{"formula": "ZrW2", "sg": "Fd-3m", "case": "neutral W vacancy, 24-atom cell", "xc": "GGA-PBEsol", "mean outward displacement of first-shell atoms from the defect site [angstrom]": -0.076, "maximum displacement of a host atom from its unrelaxed position [angstrom]": 0.077}
{"formula": "monoclinic Ti3ZrSi3Ge", "sg": "Pm, no. 6", "case": "neutral Ti(Zr), 32-atom simulation cell", "xc": "GGA-PBE", "mean outward displacement of first-shell atoms from the defect site [angstrom]": -0.049, "maximum displacement of a host atom from its unrelaxed position [angstrom]": 0.070}
{"formula": "trigonal AlBN2", "sg": "P3m1, no. 156", "case": "neutral Va(N) (next to 1 Al and 3 B), 36-atom supercell at -1% (0001) epitaxial strain", "xc": "GGA-PBEsol", "mean outward displacement of first-shell atoms from the defect site [angstrom]": 0.083, "maximum displacement of a host atom from its unrelaxed position [angstrom]": 0.378}
{"formula": "trigonal AlInN2", "sg": "P3m1, no. 156", "case": "neutral Al(In), 36-atom simulation cell", "xc": "r²SCAN", "mean outward displacement of first-shell atoms from the defect site [angstrom]": -0.202, "maximum displacement of a host atom from its unrelaxed position [angstrom]": 0.221}
{"formula": "trigonal ScInN2", "sg": "P3m1, no. 156", "case": "neutral Va(In), 36-atom simulation cell", "xc": "GGA-PBEsol", "mean outward displacement of first-shell atoms from the defect site [angstrom]": 0.182, "maximum displacement of a host atom from its unrelaxed position [angstrom]": 0.185}
{"formula": "trigonal Ga4SeS3", "sg": "P3m1, no. 156", "case": "neutral Va(Ga) (site 3 of 4), 32-atom simulation cell", "xc": "PBE+D3(BJ)", "mean outward displacement of first-shell atoms from the defect site [angstrom]": 0.022, "maximum displacement of a host atom from its unrelaxed position [angstrom]": 0.882}
{"formula": "W2Mo2S5Se3", "sg": "P3m1", "case": "neutral W vacancy (next to 6 S), 48-atom cell", "xc": "r²SCAN+rVV10", "mean outward displacement of first-shell atoms from the defect site [angstrom]": 0.031, "maximum displacement of a host atom from its unrelaxed position [angstrom]": 0.095}
{"formula": "Sc5InN6", "sg": "C2/m", "case": "neutral N vacancy (next to 6 Sc), 24-atom cell", "xc": "GGA-PBE", "mean outward displacement of first-shell atoms from the defect site [angstrom]": 0.071, "maximum displacement of a host atom from its unrelaxed position [angstrom]": 0.078}
{"formula": "rhombohedral GeSb2Se4", "sg": "R3m, no. 160", "case": "neutral Va(Se) (next to 3 Ge), 28-atom simulation cell", "xc": "rev-vdW-DF2", "mean outward displacement of first-shell atoms from the defect site [angstrom]": 0.153, "maximum displacement of a host atom from its unrelaxed position [angstrom]": 0.368}
{"formula": "rhombohedral ZnGaInO4", "sg": "R3m, no. 160", "case": "neutral Ga(Zn), 28-atom simulation cell", "xc": "GGA-PBEsol", "mean outward displacement of first-shell atoms from the defect site [angstrom]": -0.095, "maximum displacement of a host atom from its unrelaxed position [angstrom]": 0.098}
{"formula": "rhombohedral MoWS3Se", "sg": "R3m, no. 160", "case": "neutral W(Se), 24-atom simulation cell", "xc": "rev-vdW-DF2", "mean outward displacement of first-shell atoms from the defect site [angstrom]": -0.086, "maximum displacement of a host atom from its unrelaxed position [angstrom]": 0.091}
{"formula": "monoclinic SnGe3Si2N8", "sg": "Pm, no. 6", "case": "neutral Va(N) (site 4 of 8), 28-atom simulation cell", "xc": "LDA", "mean outward displacement of first-shell atoms from the defect site [angstrom]": -0.180, "maximum displacement of a host atom from its unrelaxed position [angstrom]": 0.500}
{"formula": "Cd3ZnTe4", "sg": "Amm2", "case": "neutral Cd-on-Zn antisite, 32-atom cell", "xc": "r²SCAN", "mean outward displacement of first-shell atoms from the defect site [angstrom]": 0.147, "maximum displacement of a host atom from its unrelaxed position [angstrom]": 0.162}
{"formula": "orthorhombic IrTiO4", "sg": "Cmmm, no. 65", "case": "neutral Ti(Ir), 24-atom simulation cell", "xc": "GGA-PBEsol", "mean outward displacement of first-shell atoms from the defect site [angstrom]": -0.014, "maximum displacement of a host atom from its unrelaxed position [angstrom]": 0.055}
{"formula": "monoclinic NbHf3TiC5", "sg": "Cm, no. 8", "case": "neutral Va(C) (site 4 of 5), 30-atom simulation cell", "xc": "GGA-PBEsol", "mean outward displacement of first-shell atoms from the defect site [angstrom]": 0.084, "maximum displacement of a host atom from its unrelaxed position [angstrom]": 0.089}
{"formula": "trigonal Al3Ga2In3N8", "sg": "P3m1, no. 156", "case": "neutral Al(Ga) (site 2 of 2), 48-atom simulation cell", "xc": "r²SCAN", "mean outward displacement of first-shell atoms from the defect site [angstrom]": -0.054, "maximum displacement of a host atom from its unrelaxed position [angstrom]": 0.061}
{"formula": "MgTa2O6", "sg": "P42/mnm", "case": "neutral O vacancy (site 2 of 2), 36-atom cell", "xc": "GGA-PBEsol", "mean outward displacement of first-shell atoms from the defect site [angstrom]": -0.005, "maximum displacement of a host atom from its unrelaxed position [angstrom]": 0.049}
{"formula": "Na2TaNbO6", "sg": "R3", "case": "neutral O vacancy (site 2 of 2), 40-atom cell", "xc": "GGA-PBE", "mean outward displacement of first-shell atoms from the defect site [angstrom]": 0.089, "maximum displacement of a host atom from its unrelaxed position [angstrom]": 0.390}
{"formula": "trigonal MoWS4", "sg": "P-3m1, no. 164", "case": "neutral Va(S) (site 3 of 4), 36-atom simulation cell", "xc": "rVV10", "mean outward displacement of first-shell atoms from the defect site [angstrom]": -0.009, "maximum displacement of a host atom from its unrelaxed position [angstrom]": 0.084}
{"formula": "cubic CdAg2Mg", "sg": "Fm-3m, no. 225", "case": "neutral Va(Ag), 32-atom simulation cell", "xc": "GGA-PBEsol", "mean outward displacement of first-shell atoms from the defect site [angstrom]": -0.094, "maximum displacement of a host atom from its unrelaxed position [angstrom]": 0.118}
{"formula": "orthorhombic GaIn3As4", "sg": "Amm2, no. 38", "case": "neutral Va(Ga), 32-atom simulation cell", "xc": "GGA-PBEsol", "mean outward displacement of first-shell atoms from the defect site [angstrom]": -0.240, "maximum displacement of a host atom from its unrelaxed position [angstrom]": 0.327}
{"formula": "triclinic Zn4MgCaAs4", "sg": "P-1, no. 2", "case": "neutral As(Zn) (4-fold site), 30-atom simulation cell", "xc": "GGA-PBEsol", "mean outward displacement of first-shell atoms from the defect site [angstrom]": 0.129, "maximum displacement of a host atom from its unrelaxed position [angstrom]": 0.254}
{"formula": "rhombohedral GaAlIn2S6", "sg": "R3, no. 146", "case": "neutral Ga(In) (site 2 of 2), 30-atom simulation cell", "xc": "GGA-PBE", "mean outward displacement of first-shell atoms from the defect site [angstrom]": -0.103, "maximum displacement of a host atom from its unrelaxed position [angstrom]": 0.127}
{"formula": "GaSb", "case": "neutral Va(Sb), 32-atom simulation cell", "xc": "r²SCAN", "mean outward displacement of first-shell atoms from the defect site [angstrom]": -0.665, "maximum displacement of a host atom from its unrelaxed position [angstrom]": 0.665}
{"formula": "SnO2", "sg": "Pbca", "case": "neutral Sn vacancy, 48-atom cell", "xc": "GGA-PBEsol", "mean outward displacement of first-shell atoms from the defect site [angstrom]": 0.109, "maximum displacement of a host atom from its unrelaxed position [angstrom]": 0.517}
{"formula": "hexagonal FeNi", "sg": "P-6m2, no. 187", "case": "neutral Ni(Fe), 36-atom simulation cell", "xc": "GGA-PBEsol", "mean outward displacement of first-shell atoms from the defect site [angstrom]": -0.004, "maximum displacement of a host atom from its unrelaxed position [angstrom]": 0.008}
{"formula": "hexagonal VMoS4", "sg": "P-6m2, no. 187", "case": "neutral Va(S) (next to 3 V), 24-atom simulation cell", "xc": "rev-vdW-DF2", "mean outward displacement of first-shell atoms from the defect site [angstrom]": 0.199, "maximum displacement of a host atom from its unrelaxed position [angstrom]": 0.551}
{"formula": "cubic Ni4TaTi", "sg": "F-43m, no. 216", "case": "neutral Ni(Ta), 24-atom simulation cell", "xc": "GGA-PBE", "mean outward displacement of first-shell atoms from the defect site [angstrom]": -0.042, "maximum displacement of a host atom from its unrelaxed position [angstrom]": 0.301}
{"formula": "GaAlNP", "sg": "P3m1", "case": "neutral Al vacancy, 36-atom cell", "xc": "GGA-PBEsol", "mean outward displacement of first-shell atoms from the defect site [angstrom]": 0.445, "maximum displacement of a host atom from its unrelaxed position [angstrom]": 0.448}
{"formula": "2H delafossite CoAgO2", "case": "neutral Va(O), 32-atom simulation cell", "xc": "GGA-PBEsol", "mean outward displacement of first-shell atoms from the defect site [angstrom]": -0.203, "maximum displacement of a host atom from its unrelaxed position [angstrom]": 0.629}
{"formula": "tetragonal Ti2ZrN3", "sg": "I4/mmm, no. 139", "case": "neutral Ti(Zr), 30-atom simulation cell", "xc": "r²SCAN", "mean outward displacement of first-shell atoms from the defect site [angstrom]": -0.056, "maximum displacement of a host atom from its unrelaxed position [angstrom]": 0.061}
{"formula": "orthorhombic GeSi3O8", "sg": "Cmmm, no. 65", "case": "neutral Va(Si) (site 2 of 2), 24-atom simulation cell", "xc": "r²SCAN", "mean outward displacement of first-shell atoms from the defect site [angstrom]": 0.109, "maximum displacement of a host atom from its unrelaxed position [angstrom]": 0.122}